crystal, case, method, remark, bond length of the newly formed O–H bond in the product state [Å]
"OH-terminated a-SiO2, 4.1 OH/nm²", "etch step (*O)SiF3 + HF(g) → *OH + SiF4(g) (HF breaking the last Si-O back bond; once the site has reacted with 2 HF), initial first coordination shell of one Si: F at 1.57, 1.57, 1.57 Å and O at 1.59 Å, in-plane cell area 1.45 nm²", r2SCAN+rVV10, "one patch of a glass that a learned potential made; one site of one small amorphous model; the surface is metastable, as it has a lower form", 0.96